First-principles data

Calculations on SiH2N(C(CH3)(NCH(CH3)2))(CH(CH3)2) adsorbed on the (100) surface of CoSi terminated by both Co and Si with rev-vdW-DF2 yield a N-Si bond length within the adsorbate of 1.96 Å and a longest Si-H bond length within the adsorbate of 1.51 Å.
Calculations on SiClN(C(CH3)(NCH(CH3)2))(CH(CH3)2) adsorbed on the (111) surface of NiSi terminated by both Ni and Si with rev-vdW-DF2 (remark: the surface itself rearranges) yield a N-Si bond length within the adsorbate of 1.76 Å and a Si-Cl bond length within the adsorbate of 2.13 Å.